compound & space group & system & theory & calculated bandgap energy [eV] \\
\hline
W₃ZrGeSi₄ & Cm & - & PBE & 0.00 \\
Ag₂PdSn & Pmmn & (100) slab, thickness t = 7.0 Å & PBEsol & 0.00 \\
Bi₃SbS₃Te₃ & Cm & - & HSE06@PBE & 1.09 \\
IrNi₃ & R3̄m & (112̄0) slab, thickness t = 5.2 Å & PBE & 0.00 \\
IrNiGeSi & Pmn2₁ & - & PBE & 0.00 \\
Hf₂TiS₆ & C2/m & - & r2SCAN & 0.54 \\
Ti₂HfCN₂ & Immm & - & r2SCAN & 0.00 \\
Ba₂ScNbO₆ & P4/mmm & - & PBE & 0.57 \\
In2AlGaP3As & Pmm2 & - & GW (G₀W₀@PBE) & 1.44 \\
Zr₃RuW₂Si₃ & Amm2 & (010) slab, thickness t = 18.3 Å & PBE & 0.00 \\
RbAuS & Cmcm & - & HSE06 & 2.89 \\
PtAs & P6₃/mmc & - & r²SCAN+rVV10 & 0.00 \\
Ta₂BP & R3̄m & - & r²SCAN+rVV10 & 0.00 \\
SnSi2Ge & P3m1 & - & LDA & 0.00 \\
Cu3Se2 & P-421m & (100) surface, 9.4 Å film & vdW-DF-C09 & 0.00 \\
CoNiCu₂ & Pmmm & (110) slab, thickness t = 8.1 Å & LDA & 0.00 \\